First-principles data

compound  space group  system  functional  remark  result
Zr2Sn  P63/mmc  Hf substituting for Zr (11-fold site), 1 in 24  AM05  doubtful: it includes the strain energy of another functional's geometry  substitutional energy 0.3 eV
ScNiSn  P$\bar{6}$2m, No. 189  neutral Sn antisite on the Sc site, 27-atom cell  DFT-PBEsol  -  density of states N(E) averaged over approximately E$_F$ ± 0.4 eV 0.407 states/eV per atom
MoCo$_2$Al  P4/mmm, No. 123  neutral interstitial C atom, 32-atom cell, from the pure elements  DFT-r2SCAN  -  formation enthalpy 0.5 eV
Mg$_2$Ag$_2$In(100) surface  P4/mbm, No. 127  11.3 Å film  DFT-PBEsol  -  E$_{vac}$ − E$_F$ 3.8 eV
LaPtAuSi2  P4/nmm  (100) surface, 10.8 Å film  PET-OMat-S (machine-learned potential)  -  surface energy 1.1 J/m2
MgPb3S2Se2  R3m  (11-20) surface, 8.2 Å film  DFT-PBEsol  -  surface energy 0.4 J/m2
Ba2Ta5O9  P4/mmm  -  DFT-r2SCAN  -  cell length a 4.176 angstrom; lattice parameter c 12.21 angstrom
Pd$_9$CuSn$_2$  P4/mmm, No. 123  -  optPBE-vdW  -  density of states N(E) averaged over approximately E$_F$ ± 0.4 eV 0.828 states/eV per atom
Ga$_8$N$_3$P$_3$Sb$_2$  Cm, No. 8  -  r2SCAN+rVV10  doubtful: it includes the strain energy of another functional's geometry  formation energy per atom -0.2 eV per atom
InGa3TeSe3  P1  neutral Ga vacancy (site 5 of 6), 32-atom cell, from the pure elements  optPBE-vdW  doubtful: it includes the strain energy of another functional's geometry  formation enthalpy 2.1 eV
LaCoPdSb$_2$  Cmme, No. 67  Co-site Ni, 1 in 6  PET-OMat-S (machine-learned potential)  -  substitutional energy -0.3 eV
FeCu$_2$Al$_4$  R$\bar{3}$m, No. 166  -  DFT-r2SCAN  -  atomic volume 14 Å3/atom
Y$_4$PdNi(001) surface  C2/c, No. 15  5.1 Å film  DFT-HSE06  doubtful: it includes the strain energy of another functional's geometry  surface energy 0.9 J/m2
MgScIrNi  F-43m  (110) surface, 6.6 Å film  vdW-DF3-opt2  doubtful: it includes the strain energy of another functional's geometry  surface energy 1.8 J/m2
HfTiSe$_2$Te$_2$  P3m1, No. 156  Te-site Sb (site 1 of 4), 1 in 12  r2SCAN+D3(BJ)-ATM  -  density of states N(E) averaged over approximately E$_F$ ± 0.4 eV 0.355 states/eV per atom
Ag2HgGeS3Se  Cm  -  DFT-PBEsol  -  atomic volume 23 Å3/atom
Ag8In  I4/mmm  -  vdW-DF2  doubtful: it includes the strain energy of another functional's geometry  formation energy per atom 0.1 eV per atom
KRuPb$_2$O$_6$(010) surface  P2$_1$/c, No. 14  6.3 Å film  DFT-r2SCAN  -  conduction band minimum below the vacuum level 5.2 eV
Li$_3$ClI$_2$  Imm2, No. 44  I-site Se, 1 in 10  PBE0  -  calculated widest band gap in the vicinity of the Fermi level 3.227 eV; calculated occupied-unoccupied gap 2.423 eV; net spin magnetization integrated over the cell 1 Bohr magnetons; maximum local spin moment 0.564 Bohr magnetons
Na$_2$ScO$_6$I(11$\bar{2}$0) surface  R$\bar{3}$, No. 148  8.2 Å film  DFT-HSE06  -  calculated energy band gap 2.5 eV
ordered AlP$_{0.625}$Sb$_{0.375}$  Amm2, No. 38  neutral Sb monovacancy (site 1 of 2), 32-atom cell, from the pure elements  DFT-HSE06  doubtful: it includes the strain energy of another functional's geometry  formation enthalpy 3.3 eV
Ta$_2$WB$_2$(100) surface  P4/mbm, No. 127  12.1 Å film  DFT-PBEsol  -  E$_{vac}$ − E$_F$ 4.4 eV
Mo$_4$S$_5$Se$_2$Te  -  neutral Mo monovacancy (next to 5 S and 1 Te) in a sheet, 36-atom cell  HISS  doubtful  conduction band minimum below the vacuum level 4.9 eV
Ba$_4$TeI$_4$(010) surface  C2/m, No. 12  4.9 Å film  DFT-r2SCAN  -  surface energy 0.3 J/m2